DFT results

Within r2SCAN, a (101) film of Cu8Au (about 10 Å thick ({311} on the underlying cubic axes), with Mn for the outermost Cu) is found to have a total magnetic moment per atom of 1.00 μB per atom.